orthorhombic Nb-W-Mo compound Nb<sub>3</sub>W<sub>3</sub>Mo<sub>2</sub> (Immm) by r2SCAN (remark: metallic, and in good metals electrons carry most of the heat) => K/G 2.52, longitudinal wave velocity 5.49 km/s, S-wave velocity V<sub>S</sub> 2.80 km/s, average sound velocity 3.13 km/s, T<sub>Debye</sub> 367 K, minimum lattice thermal conductivity 0.95 W m-1 K-1
trigonal SrGeRuO<sub>6</sub> (P-31c) by r2SCAN => K/G 2.68, longitudinal wave velocity 5.66 km/s, S-wave velocity V<sub>S</sub> 2.82 km/s, average sound velocity 3.17 km/s, T<sub>Debye</sub> 398 K, minimum lattice thermal conductivity 1.1 W m-1 K-1
Ta2FeAl3 (P63/mmc) by r2SCAN (remark: metallic, and in good metals electrons carry most of the heat) => K/G 1.39, longitudinal wave velocity 6.02 km/s, S-wave velocity V<sub>S</sub> 3.65 km/s, average sound velocity 4.03 km/s, T<sub>Debye</sub> 488 K, minimum lattice thermal conductivity 1.2 W m-1 K-1
orthorhombic Ti-Pt compound TiPt<sub>5</sub> (Cmmm) by r2SCAN (remark: metallic, and in good metals electrons carry most of the heat) => K/G 2.72, longitudinal wave velocity 4.52 km/s, S-wave velocity V<sub>S</sub> 2.25 km/s, average sound velocity 2.52 km/s, T<sub>Debye</sub> 303 K, minimum lattice thermal conductivity 0.82 W m-1 K-1
SnNbTe2 (P-6m2) by r²SCAN+rVV10 (remark: metallic, and in good metals electrons carry most of the heat) => K/G 2.78, longitudinal wave velocity 3.37 km/s, S-wave velocity V<sub>S</sub> 1.66 km/s, average sound velocity 1.87 km/s, T<sub>Debye</sub> 183 K, minimum lattice thermal conductivity 0.40 W m-1 K-1
triclinic C<sub>6</sub>H<sub>8</sub>O<sub>4</sub>Zn (P-1) by r²SCAN+rVV10 => K/G 1.97, longitudinal wave velocity 4.17 km/s, S-wave velocity V<sub>S</sub> 2.30 km/s, average sound velocity 2.56 km/s, T<sub>Debye</sub> 365 K, minimum lattice thermal conductivity 1.1 W m-1 K-1
monoclinic Cs<sub>3</sub>HSe<sub>2</sub>O<sub>8</sub> (C2/c) by r2SCAN => K/G 2.30, longitudinal wave velocity 2.83 km/s, S-wave velocity V<sub>S</sub> 1.49 km/s, average sound velocity 1.66 km/s, T<sub>Debye</sub> 183 K, minimum lattice thermal conductivity 0.44 W m-1 K-1
cubic barium lanthanum tin oxide (Ba<sub>4</sub>LaSn<sub>3</sub>O<sub>12</sub>) (Im-3m) by r2SCAN (remark: metallic, and in good metals electrons carry most of the heat) => K/G 1.94, longitudinal wave velocity 5.85 km/s, S-wave velocity V<sub>S</sub> 3.24 km/s, average sound velocity 3.61 km/s, T<sub>Debye</sub> 430 K, minimum lattice thermal conductivity 1.1 W m-1 K-1
orthorhombic niobium molybdenum boride (NbMo<sub>3</sub>B<sub>4</sub>) (Amm2) by r2SCAN (remark: metallic, and in good metals electrons carry most of the heat) => K/G 1.52, longitudinal wave velocity 8.35 km/s, S-wave velocity V<sub>S</sub> 4.94 km/s, average sound velocity 5.48 km/s, T<sub>Debye</sub> 743 K, minimum lattice thermal conductivity 2.1 W m-1 K-1
tetragonal MgAl<sub>2</sub>SiN<sub>4</sub> (I-42m) by r2SCAN => K/G 1.67, longitudinal wave velocity 10.6 km/s, S-wave velocity V<sub>S</sub> 6.12 km/s, average sound velocity 6.80 km/s, T<sub>Debye</sub> 925 K, minimum lattice thermal conductivity 2.7 W m-1 K-1
La3ScAl8 (P3m1) by r2SCAN (remark: metallic, and in good metals electrons carry most of the heat) => K/G 1.52, longitudinal wave velocity 5.59 km/s, S-wave velocity V<sub>S</sub> 3.31 km/s, average sound velocity 3.66 km/s, T<sub>Debye</sub> 393 K, minimum lattice thermal conductivity 0.88 W m-1 K-1
KCdAs (P4/nmm) by r²SCAN+rVV10 => K/G 1.79, longitudinal wave velocity 3.50 km/s, S-wave velocity V<sub>S</sub> 1.98 km/s, average sound velocity 2.20 km/s, T<sub>Debye</sub> 218 K, minimum lattice thermal conductivity 0.46 W m-1 K-1